Calculated properties

Formula; Space group; Case; Theory; Remark; Result
W2MoVO8; Cmm2; (100) surface, 10.2 Å film; DFT (PBEsol); doubtful; γ_surf 1.34 J/m²
cubic Ca3GaO; Pm-3m; Si atom occupying a Ga lattice site, 1/7 substitution; PET-OMAD-S (machine-learned potential); -; substitution energy E_sub -0.46 eV
hexagonal MgYZn4; P6/mmm; Al atom occupying a Mg lattice site, 1/6 substitution; HSE06 hybrid DFT; doubtful: the cell may not be fully relaxed; substitution energy E_sub 0.22 eV
monoclinic MgZnSn2P4O16; C2/m; -; DFT (PBEsol); -; average volume per atom 11.5 Å³/atom
γ-MoC; P-6m2; Cr substituting for Mo, 1 in 18; r2SCAN meta-GGA; -; N(E) within ~0.4 eV of EF 0.224 states/eV per atom
PbSnTe2; R3m; neutral Sn-on-Pb antisite, 28-atom cell, from the pure elements; DFT (PBEsol); -; formation energy E_f 0.22 eV
rhombohedral La3CoBi; R-3m; Ru atom occupying a Co lattice site, 1/7 substitution; r2SCAN+rVV10; -; N(E) within ~0.4 eV of EF 0.842 states/eV per atom
Y3Zn2Ga; P-3m1; neutral Zn vacancy, 36-atom cell, from the pure elements; PET-MAD-S 1.6 (machine-learned potential); -; formation energy E_f 1.13 eV
trigonal Y2Cu2GeSn; P3m1; (11-20) surface, d_slab = 8.7 Å; r2SCAN meta-GGA; doubtful; N(E) within ~0.2 eV of EF 0.333 states/eV per atom
NaAgC2; P4/mmm; (110) surface, 7.9 Å film; r2SCAN meta-GGA; -; γ_surf 0.22 J/m²
Ru6Pt4CuNiAl4; I4/mmm; -; DFT (PBEsol); -; formation energy -0.19 eV/atom
Ni4ZnO8; R-3m; Co substituting for Ni (site 1 of 2), 1 in 8; HSE06 hybrid DFT; not the ground state; "total magnetic moment per cell 3 Bohr magnetons; largest on-site spin moment 1.731 Bohr magnetons"